DFT results

- La₄PoTe₅ (Pmc2₁, #26): HSE06 theoretical direct band gap 0.54 eV, theoretical E_gap with SO coupling 0.24 eV
- LiMgAl₃P₄ (Pmn2₁, #31): r²SCAN shear modulus G 40 GPa, elastic modulus 103 GPa